Zr at the Mo(110)/β-Si3N4(0001) coincidence interface, 1 solute per 1.05 nm², 15:2 surface unit cell match, twist angle 19.5°, Si3N4 strain 3.6% and 1.5% by DFT-r2SCAN (remark: this method missed its lab check; an idealized interface, with no sites tried inside the Si3N4; the fracture surfaces are metastable; the parted face has a broken bond, near which the guest sits; includes a transfer of charge that parted faces wouldn't have) => change in ideal work of separation per segregant atom, Rice-Wang thermodynamic model, segregant on the Si3N4 fracture surface (negative if embrittling) -1.87 eV, change in Griffith work of interfacial separation due to the solute, per unit area, solute on the Si3N4 free surface after cleavage -0.28 J m⁻²
CoSi2(111)/bilayer graphene coincidence interface with Si-terminated CoSi2, Mg on a Si site, area per solute 1.10 nm², commensurate at 3:7 surface cells, twist angle of 10.9°, in-plane strains of 0.1% and 0.1% in the graphene by RPBE+D4 (remark: the same calculation in r2SCAN missed its lab check; an idealized interface, with no sites tried inside the graphene) => change in ideal work of separation per segregant atom, Rice-Wang thermodynamic model, segregant on the CoSi2 fracture surface (negative if embrittling) 0.17 eV
NiSi (MnP-type), (011) twin boundary, Sn on Ni site, solute concentration at the boundary of 1 atom/0.66 nm² by DFT-r2SCAN (remark: not checked against measurements) => Rice-Wang ΔW_sep per solute, most favorable free-surface site on either side of the fracture (< 0 embrittling) -2.95 eV, ΔW_sep per unit area with the solute on its preferred fracture surface, at the most stable site -0.71 J m⁻², FS segregation energy of the solute from a substitutional site in bulk NiSi, minimum-energy site on either fracture surface (negative = bound) -3.88 eV
Cu at the coincidence interface of Mo(110) with two sheets of graphene, one solute atom per 1.12 nm², matched at 16:22 surface cells, rotated by 6.2°, graphene strained by -0.1% and -2.6% by RPBE+D4 (remark: the same calculation in r2SCAN missed its lab check; an idealized interface, with no sites tried inside the graphene; its dispersion energy is unsure; its electronic state is unsure) => Δ(2γ_int) per solute atom in the Rice-Wang model, solute on the Mo fracture surface (negative = embrittling) -0.15 eV
Cu substituting for Co at the Σ3 (112)[1-10] symmetric tilt grain boundary in fluorite CoSi2, one solute atom per 1.04 nm² by RPBE (remark: not checked against measurements; the fracture surfaces are metastable) => Rice-Wang ΔW_sep per solute, most favorable free-surface site on either side of the fracture (< 0 embrittling) -1.08 eV
Mn at the coincidence interface of Ir(111) with two sheets of graphene, area per solute 0.83 nm², commensurate at 13:16 surface cells, twist angle of 13.9°, in-plane strains of -0.5% and -0.5% in the graphene by RPBE+D4 (remark: the same calculation in r2SCAN missed its lab check; an idealized interface, with no sites tried inside the graphene; its dispersion energy is unsure; its electronic state is unsure) => Δ(2γ_int) per solute atom in the Rice-Wang model, solute on the Ir fracture surface (negative = embrittling) 0.00 eV
Li impurity at the Σ5 (310)[001] symmetric tilt grain boundary in face-centered cubic Cu, solute concentration at the boundary of 1 atom/0.81 nm² by DFT-PBEsol (remark: only its sign in r2SCAN was checked against measurements) => Rice-Wang ΔW_sep per solute, most favorable free-surface site on either side of the fracture (< 0 embrittling) -0.65 eV
Ti substituting for Si at the Σ11 (113)[1-10] symmetric tilt grain boundary in fluorite NiSi2, one solute atom per 0.72 nm² by DFT-r2SCAN (remark: not checked against measurements; the cut leaves faces that lie above the crystal's plain ones) => Rice-Wang change in work of separation per solute atom, solute left in its as-cleaved position (negative if embrittling) 2.07 eV, change in work of separation per unit area (solute left in its as-cleaved position) 0.46 J m⁻², E_seg^FS (substitutional in bulk NiSi2 → as-cleaved surface site, negative = bound) 0.74 eV